GGA-PBEsol predicts that ordered Cs$_{0.5}$Rb$_{1.5}$Te (P$\bar{4}$m2) has a static dielectric constant of 6.1.